{"formula": "TaIr", "sg": "Pmma", "case": "(001) facet, film 14.4 angstroms in thickness", "xc": "r²SCAN", "density of electronic states g(E) within roughly 0.4 eV on either side of the Fermi level [states/eV per atom]": 0.775}
{"formula": "ZrTiGeSi3", "sg": "C2221", "case": "Zr_Ge^0, supercell of 36 atoms", "xc": "r2SCAN+rVV10", "density of electronic states g(E) within roughly 0.4 eV on either side of the Fermi level [states/eV per atom]": 0.390}
{"formula": "L21-TiNi2Al", "xc": "HSE", "density of electronic states g(E) within roughly 0.4 eV on either side of the Fermi level [states/eV per atom]": 0.545}
{"formula": "PdAuSnBi", "sg": "P3m1", "xc": "GGA-PBEsol", "density of electronic states g(E) within roughly 0.4 eV on either side of the Fermi level [states/eV per atom]": 0.455}
{"formula": "TaRuCu2", "sg": "I4/mmm", "case": "Ni_Ru, 1/9 substitution", "xc": "GGA-PBEsol", "density of electronic states g(E) within roughly 0.4 eV on either side of the Fermi level [states/eV per atom]": 0.379}
{"formula": "tetragonal iron disilicide", "case": "Co_Fe, Co doping level: 25%", "xc": "r²SCAN", "density of electronic states g(E) within roughly 0.4 eV on either side of the Fermi level [states/eV per atom]": 0.278, "spin polarisation of the electronic states near the Fermi level [%]": 44.00, "M_tot per cell [Bohr magnetons]": 1.711, "largest local magnetic moment (spin contribution) [Bohr magnetons]": 0.883}
{"formula": "Zr13Re2Te12", "sg": "Cm", "case": "large pair separation", "xc": "r²SCAN", "density of electronic states g(E) within roughly 0.4 eV on either side of the Fermi level [states/eV per atom]": 0.549}
{"formula": "LaRhP", "sg": "I41md", "case": "Y_La, 1/10 substitution", "xc": "BEEF-vdW", "density of electronic states g(E) within roughly 0.4 eV on either side of the Fermi level [states/eV per atom]": 0.573}
{"formula": "BiSbAs2", "sg": "Pm", "xc": "r2SCAN+SOC", "density of electronic states g(E) within roughly 0.4 eV on either side of the Fermi level [states/eV per atom]": 0.146}
{"formula": "MoVSe2Te2", "sg": "P3m1", "xc": "GGA-PBEsol", "density of electronic states g(E) within roughly 0.4 eV on either side of the Fermi level [states/eV per atom]": 0.291, "spin polarisation of the electronic states near the Fermi level [%]": -25.94, "largest local magnetic moment (spin contribution) [Bohr magnetons]": 1.133}
{"formula": "Fe3Al", "sg": "Fm-3m", "xc": "HSE12s", "density of electronic states g(E) within roughly 0.4 eV on either side of the Fermi level [states/eV per atom]": 0.296, "spin polarisation of the electronic states near the Fermi level [%]": -28.31, "largest local magnetic moment (spin contribution) [Bohr magnetons]": 3.381, "measured": "ordered moment 1.46 μB (for Fe, Fe II site, average)"}
{"formula": "SnAgAuInBi", "sg": "P3m1", "xc": "r2SCAN+D3(BJ)-ATM", "density of electronic states g(E) within roughly 0.4 eV on either side of the Fermi level [states/eV per atom]": 0.372}
{"formula": "Nb2Mo3N5", "sg": "P-6m2", "case": "Vac_Mo^0 (site 1 of 2), supercell of 40 atoms", "xc": "r2SCAN+SOC", "density of electronic states g(E) within roughly 0.4 eV on either side of the Fermi level [states/eV per atom]": 0.362}
{"formula": "Ta2NbWS8", "sg": "P-6m2", "case": "In_W, 1/4 substitution", "xc": "LDA", "remark": "doubtful: the cells may differ in a second way, such as a distortion that only some of them made, so their differences needn't come from the stated change", "density of electronic states g(E) within roughly 0.4 eV on either side of the Fermi level [states/eV per atom]": 0.608}
{"formula": "Pd5Au2Cu", "sg": "I4/mmm", "case": "Pt_Au, Pt doping level: 12.5%", "xc": "OFR2", "density of electronic states g(E) within roughly 0.4 eV on either side of the Fermi level [states/eV per atom]": 1.141}
{"formula": "B1 hafnium nitride", "case": "Zr_Hf, 1/27 substitution", "xc": "r2SCAN+SOC", "density of electronic states g(E) within roughly 0.4 eV on either side of the Fermi level [states/eV per atom]": 0.279}
{"formula": "EuBi2O4Br", "sg": "P4/mmm", "case": "Ca_Eu, 1/4 substitution", "xc": "HSE", "remark": "doubtful: the run may have ended in a false, metastable or unconverged electronic or spin state", "density of electronic states g(E) within roughly 0.4 eV on either side of the Fermi level [states/eV per atom]": 0.180, "spin polarisation of the electronic states near the Fermi level [%]": 32.25, "M_tot per cell [Bohr magnetons]": 17.17, "largest local magnetic moment (spin contribution) [Bohr magnetons]": 5.981}
{"formula": "Ti4AuGa3", "sg": "P4/mmm", "case": "In_Ga (site 2 of 2), 1/12 substitution", "xc": "BEEF-vdW", "density of electronic states g(E) within roughly 0.4 eV on either side of the Fermi level [states/eV per atom]": 0.829}
{"formula": "Y3Ag3Al8", "sg": "C2/m", "xc": "GGA-PBEsol", "density of electronic states g(E) within roughly 0.4 eV on either side of the Fermi level [states/eV per atom]": 0.349}
{"formula": "MoIr4Rh2Ga", "sg": "P4/mmm", "xc": "GGA-PBEsol", "density of electronic states g(E) within roughly 0.4 eV on either side of the Fermi level [states/eV per atom]": 0.651, "isotropic shear modulus μ (Hill approximation) [GPa]": 172.3, "Hill-averaged Young's modulus [GPa]": 437.4, "elastic stiffness c11 [GPa]": 580.8, "elastic stiffness c12 [GPa]": 134.4, "elastic stiffness c13 [GPa]": 231.0}
{"formula": "Mg2NiAg", "sg": "P4/mmm", "xc": "SG4", "density of electronic states g(E) within roughly 0.4 eV on either side of the Fermi level [states/eV per atom]": 0.415}
{"formula": "HfNbPtS6", "sg": "P3m1", "case": "Vac_S^0 (site 3 of 6), supercell of 36 atoms", "xc": "rVV10", "density of electronic states g(E) within roughly 0.4 eV on either side of the Fermi level [states/eV per atom]": 0.237}
{"formula": "TaS2", "case": "Br substituting for S in a sheet, 1 in 24", "xc": "r2SCAN+SOC", "density of electronic states g(E) within roughly 0.4 eV on either side of the Fermi level [states/eV per atom]": 0.325}
{"formula": "V6WO12", "sg": "R-3", "xc": "r2SCAN+D3(BJ)-ATM", "density of electronic states g(E) within roughly 0.4 eV on either side of the Fermi level [states/eV per atom]": 0.297, "spin polarisation of the electronic states near the Fermi level [%]": 99.88, "largest local magnetic moment (spin contribution) [Bohr magnetons]": 1.597}